Simulation summary

formula, case, theory, remark, quadrupole coupling C_Q of ¹¹⁵In [MHz], field-gradient asymmetry η
a-InGaZnO₄ obtained at a quenching rate of 270 K ps⁻¹, "In atom (neighbours O at 2.10, 2.11, 2.12, 2.12 and 2.29 Å; nearest metal Ga at 3.33 Å; 2.24 Å from the defect) at an O vacancy (charge +2; the missing O was bonded to 3 In and 1 Ga; nearest metals In at 2.0 Å, In at 2.2 Å, Ga at 2.8 Å, In at 2.8 Å and In at 3.5 Å)", HSE06 on r2SCAN geometries, "such values missed their lab check, which had only other elements; a learned potential made the glass; the structure isn't a minimum in HSE06; includes a lasting rearrangement of the glass", 183, 0.86